Calculated properties

Si0.5Ge0.5(100), with OH on each dimer's Si and H on its Ge, on alternate sides of the row, Cl atom (in ClMoO2; bonded to Mo) of the adsorbed product of the step O-H* + MoO2Cl2 → O-MoO2Cl* + HCl, coverage 0.82 per nm²; r²SCAN ΔSCF on r²SCAN+rVV10 geometries (remark: not checked against measurements; one random arrangement of the alloy; the product may have lower forms); initial-state contribution to the Cl 2p3/2 core-level shift relative to Cl bonded to Mo in gas-phase MoO2Cl2: -0.54 eV
pristine AlN (10-10) facet, Cl atom (bonded to Mo) of intact adsorbed MoO2Cl2, coverage 1.08 × 10¹⁴ cm⁻²; r²SCAN ΔSCF on r²SCAN+rVV10 geometries (remark: not checked against measurements; partly dissociated, with a bond stretched by over 18%; at best metastable, as a reacted form is lower); initial-state contribution to the Cl 2p3/2 core-level shift relative to Cl bonded to Mo in gas-phase MoO2Cl2: -0.90 eV
HfO2(-111) (monoclinic, hydroxylated, 2.3 terminal OH nm⁻² + 2.3 bridging OH nm⁻²), Cl atom (in ClF, which has no bond to the surface; bonded to F) of reacted ClF3 (split into ClF2 (on Hf) and F (on Hf)), coverage 0.76 × 10¹⁴ cm⁻²; r²SCAN ΔSCF on r²SCAN+rVV10 geometries (remark: not checked against measurements; other products may be lower); initial-state contribution to the Cl 2p3/2 core-level shift relative to Cl bonded to 3 F in gas-phase ClF3: -4.95 eV